HSEsol run on GdIr2 (space group Fd-3m) finished: magnetization M = 2.4 μ_B/atom; vs experiment: saturation moment per atom = 2.3 μB (MgCu2 type, 0 K)
DFT-r2SCAN run on Ho-211 (BaHo2CuO5) (remark: in its own antiferromagnetic order; 4f moments left out) finished: magnetization M = 0.0 μ_B/atom